Computed values

WC run on Sr2Ge in Fm-3m, cubic finished: incompressibility = 30 GPa
PET-OMat-S+D3(BJ) (machine-learned potential) run on FeRuGa6 in Pmn2_1, orthorhombic finished: incompressibility = 111 GPa
HSE06 run on Ir4In4AlB in C2/m, monoclinic finished: incompressibility = 162 GPa
PBEsol run on TlCdInBr6 in P312, trigonal finished: incompressibility = 18 GPa
r2SCAN+D3(BJ) run on VTeCl in C2/m, monoclinic finished: incompressibility = 36 GPa
PBEsol run on TiAu4 in I4/mmm finished: incompressibility = 151 GPa
PET-MAD-S 1.6 (machine-learned potential) run on Sc2PtCuAl4 in Amm2, orthorhombic finished: incompressibility = 101 GPa
PET-OMAD-S (machine-learned potential) run on Ga2Al2P3Sb in Cmm2, orthorhombic finished: incompressibility = 71 GPa
PBEsol run on TaV2Ru in F-43m, cubic finished: incompressibility = 242 GPa
PBEsol run on LaGaSi2 in P-3m1, trigonal finished: incompressibility = 80 GPa
PET-OMat-S (machine-learned potential) run on Ti4NbVSi4 in P4/m finished: incompressibility = 157 GPa
SevenNet-l3i5+D3(BJ) (machine-learned potential) run on SbScS2Te in Cm, monoclinic finished: incompressibility = 40 GPa
PET-OMAD-S (machine-learned potential) run on Ta2SiGe3 in Cm, monoclinic finished: incompressibility = 156 GPa
PBEsol run on Lu2Pt2Al in Immm, orthorhombic finished: incompressibility = 132 GPa
PBEsol run on ReCu4In in F-43m, cubic finished: incompressibility = 183 GPa
PET-OMat-S (machine-learned potential) run on MgPb2SnS4 in P2/m finished: incompressibility = 56 GPa
SevenNet-l3i5 (machine-learned potential) run on RbBiIn2Cl6 in R3, rhombohedral finished: incompressibility = 14 GPa
HSE06 run on CsIBr2 in R-3m, rhombohedral finished: incompressibility = 8 GPa
HISS+SOC run on CaSiSeO6 in P312, trigonal finished: incompressibility = 150 GPa
SevenNet-0 (machine-learned potential) run on Sr2MnO3 in Immm finished: incompressibility = 76 GPa
PET-MAD-S 1.6+D3(BJ) (machine-learned potential) run on In7P2Sb5 in R3m, rhombohedral finished: incompressibility = 49 GPa
HSE12s run on LaLu2In in P4/mmm, tetragonal finished: incompressibility = 42 GPa
EAM (force field) run on W7Ag in C2/m finished: incompressibility = 256 GPa
MACE-MPA-0 (machine-learned potential) run on Ti3W2Zn in Cmmm, orthorhombic finished: incompressibility = 133 GPa
PBEsol run on WAlO4 in Cmmm finished: incompressibility = 254 GPa
PET-OMAD-S (machine-learned potential) run on sulvanite-type Cu3VTe4 finished: incompressibility = 29 GPa
SevenNet-0 (machine-learned potential) run on Cu2CdSiSTe3 in Cm finished: incompressibility = 46 GPa
PBEsol run on AgSiAs in R3m, rhombohedral finished: incompressibility = 62 GPa
PET-OMat-S (machine-learned potential) run on CdZr2N in R3m finished: incompressibility = 107 GPa
PET-MAD-S 1.6+D3(BJ) (machine-learned potential) run on BaCdH2O2At2 in Cm, monoclinic finished: incompressibility = 20 GPa
PBEsol run on BaSrSn in F-43m, cubic finished: incompressibility = 24 GPa
PBEsol run on Sr2Rh3Zn in R-3m, rhombohedral finished: incompressibility = 104 GPa